Computed values

r2SCAN meta-GGA predicts that RuMo17N36 (space group Cm, No. 8) has a calculated bandgap energy of 0.25 eV.

r2SCAN+rVV10 predicts that Ca2Ga2GeO7 (space group P21, No. 4) has a calculated bandgap energy of 3.87 eV.

r2SCAN+rVV10 gives ScIr2Sn2 (space group Pmmn, No. 59) a calculated bandgap energy of 0.00 eV.

r2SCAN meta-GGA gives ZrPdAl (space group Amm2, No. 38) a calculated bandgap energy of 0.00 eV.

DD-RSH-CAM with spin-orbit coupling predicts that InAsO3 (space group R3m, No. 160) has a calculated bandgap energy of 5.80 eV.

G0W0 with spin-orbit coupling predicts that ordered Cd0.75Zn0.25Se (space group P-43m, No. 215) has a calculated bandgap energy of 1.73 eV.

HSE06 hybrid DFT predicts that GdV3O9 (space group C2/c, No. 15) has a calculated bandgap energy of 4.23 eV.

r2SCAN meta-GGA predicts that Hf4CN2 (space group C2/m, No. 12) has a calculated bandgap energy of 0.00 eV.

HSE06 hybrid DFT gives Cd4BeS5 (space group I-4, No. 82) a calculated bandgap energy of 2.60 eV.

an optimally tuned hybrid with spin-orbit coupling gives Ag2ZnSiS4 (space group I-42m, No. 121) a calculated bandgap energy of 2.82 eV. Measurements on Ag2ZnSiS4 (Pc) find an optical gap of 3.28 eV.

HSE06+D3 gives AgScS2 (space group R3m, No. 160) a calculated bandgap energy of 2.08 eV.

HSE06 hybrid DFT gives K6OTe2 (space group Fm-3m, No. 225) a calculated bandgap energy of 2.21 eV.